DFT results

BaRh₂Zn₂ in I4/mmm, tetragonal | r²SCAN | absorption cross section per unit volume of a small sphere in water from 400 to 700 nm 17 μm²/μm³ | absorption cross section per unit volume of a small sphere in water from 700 to 1350 nm 7.1 μm²/μm³
Y₂Rh₃Ga₅ in Ibam, orthorhombic | r²SCAN | absorption cross section per unit volume of a small sphere in water from 400 to 700 nm 17 μm²/μm³ | absorption cross section per unit volume of a small sphere in water from 700 to 1350 nm 5.6 μm²/μm³
SrMg₂ZnGa in I4mm, tetragonal | r²SCAN | absorption cross section per unit volume of a small sphere in water from 400 to 700 nm 23 μm²/μm³ | absorption cross section per unit volume of a small sphere in water from 700 to 1350 nm 5.4 μm²/μm³
ScZr₂Au in P4mm, tetragonal | r²SCAN | absorption cross section per unit volume of a small sphere in water from 400 to 700 nm 17 μm²/μm³ | absorption cross section per unit volume of a small sphere in water from 700 to 1350 nm 4.1 μm²/μm³
Ca₆Ge₂ON in Fm-3m, cubic | r²SCAN | absorption cross section per unit volume of a small sphere in water from 400 to 700 nm 7.0 μm²/μm³ | absorption cross section per unit volume of a small sphere in water from 700 to 1350 nm 11 μm²/μm³
ordered Ba₀.₅Ca₀.₅Au in P4/mmm, tetragonal | r²SCAN | absorption cross section per unit volume of a small sphere in water from 400 to 700 nm 29 μm²/μm³ | absorption cross section per unit volume of a small sphere in water from 700 to 1350 nm 10 μm²/μm³
ScFe₆Ga₆ in Immm, orthorhombic | r²SCAN | absorption cross section per unit volume of a small sphere in water from 400 to 700 nm 15 μm²/μm³ | absorption cross section per unit volume of a small sphere in water from 700 to 1350 nm 4.9 μm²/μm³
MgNb₄Pt₅ in P4/mmm, tetragonal | r²SCAN | absorption cross section per unit volume of a small sphere in water from 400 to 700 nm 14 μm²/μm³ | absorption cross section per unit volume of a small sphere in water from 700 to 1350 nm 3.5 μm²/μm³
La₂MgAg₄Sn₃ in P-4m2, tetragonal | r²SCAN | absorption cross section per unit volume of a small sphere in water from 400 to 700 nm 17 μm²/μm³ | absorption cross section per unit volume of a small sphere in water from 700 to 1350 nm 7.1 μm²/μm³
Sr₃Au₂Sb₂ in C2/m, monoclinic | r2SCAN+rVV10 | absorption cross section per unit volume of a small sphere in water from 400 to 700 nm 16 μm²/μm³ | absorption cross section per unit volume of a small sphere in water from 700 to 1350 nm 10 μm²/μm³
ScHfZr₂O in P4/mmm, tetragonal | r²SCAN | absorption cross section per unit volume of a small sphere in water from 400 to 700 nm 16 μm²/μm³ | absorption cross section per unit volume of a small sphere in water from 700 to 1350 nm 5.1 μm²/μm³
Zr₄InBi₂ in I-42d, tetragonal | r²SCAN | absorption cross section per unit volume of a small sphere in water from 400 to 700 nm 15 μm²/μm³ | absorption cross section per unit volume of a small sphere in water from 700 to 1350 nm 5.9 μm²/μm³
Y2Pd9In in P4/mmm | r²SCAN | absorption cross section per unit volume of a small sphere in water from 400 to 700 nm 12 μm²/μm³ | absorption cross section per unit volume of a small sphere in water from 700 to 1350 nm 6.0 μm²/μm³
Ca2PtGe in P21/m | r²SCAN | absorption cross section per unit volume of a small sphere in water from 400 to 700 nm 23 μm²/μm³ | absorption cross section per unit volume of a small sphere in water from 700 to 1350 nm 5.6 μm²/μm³
La₂AuGe₃ in Imm2, orthorhombic | r²SCAN | absorption cross section per unit volume of a small sphere in water from 400 to 700 nm 15 μm²/μm³ | absorption cross section per unit volume of a small sphere in water from 700 to 1350 nm 6.0 μm²/μm³
HfNi₁₅Sn₄ in P4/mmm, tetragonal | r²SCAN | absorption cross section per unit volume of a small sphere in water from 400 to 700 nm 18 μm²/μm³ | absorption cross section per unit volume of a small sphere in water from 700 to 1350 nm 2.9 μm²/μm³